- AlGa2In3Se3Te3, two-dimensional (2D) nanosheet: HSE06 (remark: doubtful: it includes the strain energy of another functional's geometry) energy of mixing from InGaSeTe and InAlSeTe as such sheets -2.852 meV/atom
- Sr2TiRuO6 (I4/m): PBE density of states within about 0.4 eV of the Fermi level 0.488 states/eV per atom